DFT results

Crystal, Space group, Method, Calculated VBM–CBM gap [eV]
RbCoH4, C2/m, HSE06, 2.19